With HSE06, we obtain for RbBaAlF6 in P63mc a calculated smallest direct band-gap energy Eg,dir of 9.90 eV.